First-principles data

r2SCAN predicts that tetragonal BeZnTe2 (space group I-42d, tetragonal) has a conduction-band effective mass of 0.35 mₑ.
r2SCAN gives hexagonal YAlCO (space group P6_3mc, hexagonal) a conduction-band effective mass of 0.49 mₑ.